Calculated properties

AgMn(IO₃)₄ (space group P1̄) by r2SCAN+rVV10 -> electron density of states mass 13 m_e, effective density of conduction states at 300 K 1.1e+21 per cm³, distance to the next conduction band of its spin 0.00 eV, hole mass 49 m_e, hole density of states mass 13 m_e, effective density of valence states at 300 K 1.2e+21 per cm³
Bi₂ScO₄Cl (space group P4/mmm) by r2SCAN -> electron mass (in the ab plane) 0.26 m_e, electron mass (along c) 0.39 m_e
Mg(VO)₂(PO₄)₂ (space group C2) by r2SCAN+U -> mean Bader basin volume (Mg) 4.9 Å³, mean Bader basin volume (V) 8.0 Å³, mean Bader basin volume (P) 2.8 Å³, mean Bader basin volume (O) 15.7 Å³
RbMnOsO6 (space group P312) by r2SCAN -> field gradient Vzz (Rb) -4.40 ×10²¹ V/m², field gradient's asymmetry (Rb) 0.05, quadrupole coupling size (Rb) 14.2 MHz, highest NQR line (Rb) 7.10 MHz, field gradient Vzz (Mn) -0.54 ×10²¹ V/m², field gradient's asymmetry (Mn) 0.72
SmZrF₇ (space group P2₁/c) by r2SCAN -> mean Bader basin volume (Sm) 14.5 Å³, mean Bader basin volume (Zr) 9.8 Å³, mean Bader basin volume (F) 15.9 Å³
Zn2GaAl (space group Pmma) by r2SCAN -> volume 15.4 Å³/atom
RhAuZn₂ (space group P4/mmm) by r2SCAN -> resistivity times mean free path along worst axis 23.4 ×10⁻¹⁶ Ω m²
Na₃AlB₄O₉ (space group P2₁/m) by r2SCAN shifted to the HSE06 gap -> refractive index at 589 nm (at 34° from a) 1.53, refractive index at 589 nm (along b) 1.55, refractive index at 589 nm (at 25° from c) 1.57
FeIrBr₆ (space group P3̄1c) by r2SCAN+U+rVV10 -> volume 26.6 Å³/atom
HfS₂ (space group R3̄m) by r2SCAN+rVV10 shifted to the HSE06 gap -> theoretical onset above band gap 1.01 eV, onset of direct absorption at 10 per μm 2.94 eV, direct absorption at 589 nm 0.00 per μm, efficiency of an ideal solar cell 0.5 μm thick by direct absorption 4.0 %
LiCeZrS₄ (space group Imma) by HSE06 -> theoretical band gap 1.75 eV
Zr₅Pd₄Zn (space group P4/mmm) by r2SCAN -> resistivity times mean free path along worst axis 16.2 ×10⁻¹⁶ Ω m²